Formula; Case; Theory; Remark; Decadic logarithm of the rate coefficient in s⁻¹ for reaction out of the adsorbed state at 250 °C
hydroxylated monoclinic ZrO2 (-111) surface with a bridging OH density of 4.5 nm⁻²; "reaction [C6H5N]H* + Hf(NMe2)4 → [C6H5N]Hf(NMe2)3* + HNMe2 (Hf(NMe2)4 = tetrakis(dimethylamido)hafnium) at a full inhibitor layer of aniline (bound by aniline + OH* → C6H6N* + H2O; 2.3 per nm²), less one molecule per cell,, 1.33 nm² supercell, gas pressure 10 Pa"; transition-state theory on rev-vdW-DF2//r²SCAN+rVV10; "not checked against measurements; from a constrained structure, not a true saddle; the top may be a constrained point on the way into the layer; with estimated vibrations"; 4.9
AlN(0001) with 0.75 ML NH2 + 0.25 ML NH3 on the surface Al atoms; reaction N-H* + Ru(C6H6)(chd) → N-Ru(chd)(C6H6·H)* (Ru(C6H6)(chd) = (benzene)(1,3-cyclohexadiene)ruthenium), 1.00 nm² supercell, gas pressure 10 Pa; transition-state theory on rev-vdW-DF2//r²SCAN+rVV10; "this method missed its lab check on sticking probabilities; a higher saddle may lie on the way; a lower path may exist; the polar slab has an unscreened field; with estimated vibrations"; -20.2
amorphous SiO2 with 4.1 Si-CH3 per nm²; reaction HfCl4 → HfCl3* + Cl*, 1.45 nm² cell, gas at 10 Pa; transition-state theory on optB88-vdW//r²SCAN+rVV10; "r2SCAN+rVV10 missed its lab check on sticking probabilities; an unconfirmed saddle; may include the release of crowding strain; one patch of a glass that a learned potential made; the slab may have a lower form; with estimated vibrations"; -5.0
clean Mo(110); "reaction [C5H14NSi]* + Ru(EtCp)2 → EtCp* + [C5H14NSi]Ru(EtCp)* (Ru(EtCp)2 = bis(ethylcyclopentadienyl)ruthenium) at a full inhibitor layer of (dimethylamino)trimethylsilane (bound by SiMe3(NMe2) → SiC5H14N* + ½ H2; 2.0 per nm²), 1.54 nm² supercell, gas pressure 10 Pa"; transition-state theory on rev-vdW-DF2//r²SCAN+rVV10; "not checked against measurements; from a constrained structure, not a true saddle; with estimated vibrations"; -27.7
a-HfO2 with a surface OH coverage of 6.7 per nm²; reaction O-H* + BuCCH → O-(BuCCH·H)* (BuCCH = 1-hexyne), 1.19 nm² supercell, gas pressure 10 Pa; transition-state theory on HSE06-D3(BJ)//r²SCAN+rVV10; "r2SCAN+rVV10 missed its lab check on sticking probabilities; a lower path may exist; one patch of a glass that a learned potential made"; -6.6
clean Cu(111); "reaction [C4H9S]* + AlMe3 → Me* + [C4H9S]AlMe2 (AlMe3 = trimethylaluminium) at a full inhibitor layer of butanethiol (bound by BuSH → C4H9S* + ½ H2; 6.1 per nm²), less one molecule per cell,, 1.48 nm² supercell, gas pressure 10 Pa"; transition-state theory on rev-vdW-DF2//r²SCAN+rVV10; "not checked against measurements; with estimated vibrations"; 1.1
clean Ru(0001); "reaction Hf(NMe2)4 → Hf(NMe2)3* + NMe2* (Hf(NMe2)4 = tetrakis(dimethylamido)hafnium) at a full inhibitor layer of pyridine (bound by pyridine → pyridine*; 2.5 per nm²), 1.57 nm² supercell, gas pressure 10 Pa"; transition-state theory on optB88-vdW//r²SCAN+rVV10; "not checked against measurements; from a constrained structure, not a true saddle; with estimated vibrations"; -14.6
amorphous Si3N4 with surface densities of 4.3 NH2 and 4.3 NH per nm²; "reaction N-[C4H8O]* + Hf(NEtMe)4 → N-Hf(NEtMe)3* + [C4H8O]NEtMe* (Hf(NEtMe)4 = tetrakis(ethylmethylamido)hafnium) at a full inhibitor layer of butanal (bound by butanal → C4H8O*; 0.9 per nm²), 1.16 nm² supercell, gas pressure 10 Pa"; transition-state theory on HSE06-D3(BJ)//r²SCAN+rVV10; "not checked against measurements; an unconfirmed saddle; crowded by its periodic images; its edge-sharing tetrahedra may be unusually reactive; one patch of a glass that a learned potential made; the slab has a lower form; with estimated vibrations"; -16.8